First-principles data

nickelphosphide (trinickel phosphide), +2.4% uniaxial strain along [001], other dimensions held
functional: DFT (PBEsol)
density of states N(E) averaged over approximately E_F ± 0.4 eV: 0.666 states/eV per atom
strain-induced change in total energy: 5.131 meV/atom
stress along the uniaxial loading direction (positive for tension): 6.623 GPa

Ge₇SiSn₈ (P3m1, no. 156)
functional: DFT (PBEsol)
density of states N(E) averaged over approximately E_F ± 0.4 eV: 0.158 states/eV per atom

Mo₂NbTe₈Ti (Pmm2, no. 25)
functional: vdW-DF2
density of states N(E) averaged over approximately E_F ± 0.4 eV: 0.660 states/eV per atom

Sc2Ti2BiSb (I4mm)
functional: SG4
density of states N(E) averaged over approximately E_F ± 0.4 eV: 1.095 states/eV per atom

BaMg2LaFe (Imma), C2/m order
functional: SCAN+rVV10
density of states N(E) averaged over approximately E_F ± 0.4 eV: 0.717 states/eV per atom

CrNi₆W (Pmm2, no. 25), +2% uniaxial strain along [010]
functional: r2SCAN meta-GGA
density of states N(E) averaged over approximately E_F ± 0.4 eV: 0.858 states/eV per atom
maximum local spin moment: 2.694 Bohr magnetons

Ga₃Ir₃NbTa₂ (Amm2, no. 38), Amm2 order with 0% unlike pairs
functional: r2SCAN meta-GGA
density of states N(E) averaged over approximately E_F ± 0.4 eV: 0.348 states/eV per atom

GeMn₁₆Si (C2/m, no. 12)
functional: r2SCAN-L
density of states N(E) averaged over approximately E_F ± 0.4 eV: 1.230 states/eV per atom

C₄SiTa₂Zr₄ (C2/m, no. 12)
functional: HSE06 hybrid DFT
density of states N(E) averaged over approximately E_F ± 0.4 eV: 0.270 states/eV per atom

S₂Se₂VW (P3̄m1, no. 164)
functional: HSE06+D3(BJ)
density of states N(E) averaged over approximately E_F ± 0.4 eV: 0.111 states/eV per atom
spin polarisation in the vicinity of the Fermi level: -42.88 %
maximum local spin moment: 1.032 Bohr magnetons

CaIn₄Pt₆Sr (P6/mmm, no. 191)
functional: WC
remark: doubtful
density of states N(E) averaged over approximately E_F ± 0.4 eV: 0.270 states/eV per atom

As₂In₃N (P3m1, no. 156)
functional: LAK
density of states N(E) averaged over approximately E_F ± 0.4 eV: 0.095 states/eV per atom

CdPb₂SnTe₄ (Cccm, no. 66)
functional: AM05
density of states N(E) averaged over approximately E_F ± 0.4 eV: 0.115 states/eV per atom

Si₄TiZr (P1̄, no. 2), +1.5% shear strain between [100] and [010]
functional: r2SCAN meta-GGA
density of states N(E) averaged over approximately E_F ± 0.4 eV: 0.278 states/eV per atom
strain-induced change in total energy: 1.095 meV/atom
shear stress: 1.495 GPa

CoSSe (Pmn2₁, no. 31), spins ferromagnetic
functional: DFT (PBEsol)
density of states N(E) averaged over approximately E_F ± 0.4 eV: 0.729 states/eV per atom
spin polarisation in the vicinity of the Fermi level: 1.62 %
maximum local spin moment: 0.228 Bohr magnetons

Li₃O₄U (Pmmm, no. 47)
functional: DFT (PBEsol)
remark: doubtful
density of states N(E) averaged over approximately E_F ± 0.4 eV: 0.376 states/eV per atom
spin polarisation in the vicinity of the Fermi level: 84.87 %